First-principles data

When Nb substituting for Mo in VMoSb4 in Cm (1 in 6) is calculated with r2SCAN+SOC, the electronic DOS in a window of about ±0.4 eV centered on the Fermi energy is 0.447 states/eV per atom.